Simulation summary

Within r²SCAN, Y2MgZn2 in P4/mbm, tetragonal is found to have a shortest Zn–Zn distance of 2.71 Å, a minimum yttrium–zinc bond distance d_min of 2.98 Å and a minimum magnesium–zinc bond distance d_min of 3.04 Å.